DFT results

Formula	Space group	Theory	Result
BaLaAg3	Cmcm	r2SCAN	μ_La 0.15 Bohr magnetons
Dion–Jacobson layered perovskite CsBa2Nb3O10	-	r2SCAN	average atomic basin volume of cesium from Bader analysis 34.9 Å3; average atomic basin volume of barium from Bader analysis 20.9 Å3; average atomic basin volume of niobium from Bader analysis 9.5 Å3; average atomic basin volume of oxygen from Bader analysis 14.4 Å3